Co2AgCu (11-20) (R3m), 3.9 Å thick film; r2SCAN; avg. NN distance r_NN 2.402 Å; slab thickness d between the centres of the outermost atoms 3.002 Å; smallest interatomic separation 2.166 Å
ScFe4As2 (P42/mnm); r2SCAN (remark: doubtful); heat of formation -0.40 eV atom⁻¹
Ni3Cu (Imm2); LDA; DOS within ~0.2 eV of E_F 1.326 states/eV per atom; Fermi-surface average of v_F 2.090 10⁵ m/s; spin polarisation near the Fermi level -72.08 %; highest spin moment of any atom 0.523 μB
GeO, sheet; r2SCAN; ionisation energy 6.06 eV
LaSc5Zn4, (101) film, around 10 Å in thickness, indices relative to the ordered structure's axes; HISS; calculated band gap E_g 0.00 eV
MgMnSTe (Pmc21); HSE06; highest spin moment of any atom 4.525 μB
Ta2AgAl3 (10-10) (P63/mmc), 4.5 Å thick film; r2SCAN; surface energy γ 2.23 J/m^2
Nb2Ru2Au (P4/mbm), Cu replacing Au, substituted fraction x = 1/6; mBEEF (remark: doubtful: it includes the strain energy of another functional's geometry); substitution energy 0.86 eV
Au4CuGa2 (Pbam); PBEsol; DOS within ~0.4 eV of E_F 0.300 states/eV per atom
SnGe11 (Pm); r2SCAN; unit cell dimension a 7.051 Å; lattice constant b 4.069 Å; unit-cell edge length c 9.967 Å
MnCu2In (Fm-3m), (110) surface, 8.6 Å film; r2SCAN; surface energy γ 1.17 J/m^2
LaYAg2 (Fm-3m), Li substituting for Ag, 1 in 16; r2SCAN; unit cell dimension a 7.463 Å; average distance from the dopant site to its 8 nearest neighbors 3.281 Å; volumetric strain based on volume per atom 0.378 %